DFT results

La3Pd3Ag3Al5Ga [P2], dopants far apart by HSE06 hybrid DFT -> DOS near EF (about ±0.4 eV) 0.534 states/eV per atom